Calculated properties

We ran RPBE//rev-vdW-DF2 on the elementary step Ir(C$_{2}$H$_{5}$)F$_{5}$* + H* → IrF$_{5}$* + C$_{2}$H$_{6}$* on Al/Ir-terminated IrAl(110) (remark: this method puts whole depositions too far uphill) and found that its reaction energy with each species adsorbed separately is -1.00 eV. We ran r2SCAN+rVV10//rev-vdW-DF2 on the reaction Ru(hfac)2* → Ru(hfac)* + hfac* on Ru(0001) (hfac: hexafluoroacetylacetonate) (remark: this method puts whole depositions too far uphill) and found that its reaction energy with each species adsorbed separately is 0.41 eV. We ran rev-vdW-DF2//r2SCAN+rVV10 on the reaction Hf(OiPr)4 → C12H27HfO4* + H* (by C-H scission; Hf(OiPr)4 = tetraisopropoxohafnium) on clean Mo(110) (surface cell area 1.54 nm²) (remark: not checked against measurements) and found that its reaction energy before product desorption, relative to the separated reactants is -3.76 eV. When the reaction [C5H14NSi]* + AlCl3 → Cl* + [C5H14NSi]AlCl2* at a full inhibitor layer of (dimethylamino)trimethylsilane (bound by SiMe3(NMe2) → SiC5H14N* + ½ H2; 2.0 per nm²) on bare W(110) (1.48 nm² cell) is calculated with r2SCAN+rVV10 (remark: not checked against measurements; other bonds change too), the reaction energy before product desorption, relative to the separated reactants is -2.24 eV. We ran r2SCAN+rVV10//rev-vdW-DF2 on the surface reaction CH$_{3}$C(CH$_{2}$)CH$_{2}$_ads → CH$_{3}$C(CH)CH$_{2}$_ads + H_ads on NiAl(110), Al/Ni termination (remark: not checked against measurements) and found that its reaction energy with each species adsorbed separately is -0.18 eV. We ran optB88-vdW//r2SCAN+rVV10 on the reaction O-H* + Ru(PhEt)(Et-chd) → O-Ru(Et-chd)(PhEt·H)* (Ru(PhEt)(Et-chd) = (1-ethyl-1,4-cyclohexadiene)(ethylbenzene)ruthenium) on amorphous HfO$_{2}$ with 6.7×10¹⁴ OH/cm² (surface cell area 1.19 nm²) (remark: not checked against measurements; one patch of a glass that a learned potential made) and found that its adsorbed-product state energy with respect to the isolated reactants (with annealing of the surface) is -0.67 eV. When dissociation of adsorbed CH$_{2}$N into adsorbed HCN and an adsorbed H atom on Si-terminated MnP-type RhSi(011) (axes b < a < c) is calculated with RPBE//rev-vdW-DF2 (remark: not checked against measurements), the reaction energy with each species adsorbed separately is 0.48 eV. When the reaction [C2H3O2]* + Mo(PhEt)2 → [C2H3O2]Mo(PhEt)* + PhEt (Mo(PhEt)2 = bis(ethylbenzene)molybdenum) at a full inhibitor layer of acetic acid (bound by AcOH → C2H3O2* + ½ H2; 5.6 per nm²) on TiN (100), bare (surface cell area 1.78 nm²) is calculated with optB88-vdW//r2SCAN+rVV10 (remark: not checked against measurements), the reaction energy before product desorption, relative to the separated reactants is 1.35 eV and the reaction energy between isolated reactants and isolated products is 1.96 eV. We ran r2SCAN+rVV10//rev-vdW-DF2 on CH$_{3}$C(O)N* + O* → CH$_{2}$C(O)N* + OH* on Cu(111) (remark: not checked against measurements) and found that its reaction energy with each species adsorbed separately is 0.58 eV. We ran RPBE//rev-vdW-DF2 on the reaction IrCp(CO)2* + O* → Ir(cyclo[CCHCHCHCH])(CO)2* + OH* on Ir(111) (remark: this method puts whole depositions too far uphill) and found that its reaction energy with each species adsorbed separately is -0.11 eV. When the reaction Mo(CO)6 → Mo(CO)5* + CO on Cl-terminated α-cristobalite SiO$_{2}$(101) (4.9 Cl/nm²) (surface cell area 1.63 nm²) is calculated with HSE06-D3(BJ)//r2SCAN+rVV10 (remark: not checked against measurements), the reaction energy before product desorption, relative to the separated reactants is 0.72 eV, the reaction energy between isolated reactants and isolated products is 0.90 eV and the desorption energy E$_{des}$ of the gas-phase product is 0.18 eV. When the reaction MoO2Cl2 → MoO2Cl* + Cl* at a full inhibitor layer of pyridine (bound by pyridine → C5H4N* + H*; 3.8 per nm²), less one molecule per cell, on clean C54-TiSi$_{2}$(001) surface (surface cell area 1.57 nm²) is calculated with rev-vdW-DF2//r2SCAN+rVV10 (remark: not checked against measurements; other bonds change too; the slab has a lower form), the reaction energy before product desorption, relative to the separated reactants is -4.51 eV. When the reaction Rh(CH2CHCCH2)(Cp)* → Rh(Cp)* + CH2CHCCH2* on Rh(111) is calculated with r2SCAN+rVV10//rev-vdW-DF2 (remark: this method puts whole depositions too far uphill; the slab's lower magnetic state isn't used), the reaction energy with each species adsorbed separately is -0.02 eV. We ran optB88-vdW//rev-vdW-DF2 on the reaction SiI2CH2CHCH2* → CH2CHCH2* + SiI2* on Ni/Si-terminated NiSi(111) (remark: not checked against measurements; the surface itself rearranges; a bond is so stretched that an adsorbate may be little more than its pieces) and found that its reaction energy with each species adsorbed separately is -0.41 eV. We ran rev-vdW-DF2 on the reaction NbI5* + Si* → NbI4* + SiI* on Si-terminated NbSi2(10-12) (remark: this method puts whole depositions too far uphill; the surface itself rearranges; a pose with a barely broken bond is lower) and found that its reaction energy with each species adsorbed separately is -1.19 eV.